Calculated properties

Crystal & Space group & System & Functional & Ionisation energy [eV] \\
\hline
monoclinic BiIn3Se6 & P2_1/m, No. 11 & (010) facet, thickness t = 4.1 Å & HSE12 & 6.43 \\